Simulation summary

CuAu-ordered CuInS2, -1% biaxial strain in the (001) plane | DFT (PBEsol) | min. optical phonon freq. at Γ (imag. as negative) 65.14 cm⁻¹